Formula & Space group & Method & DOS within ~0.4 eV of E_F [states/eV per atom] \\
\hline
InZnScY & F-43m & r2SCAN & 0.616 \\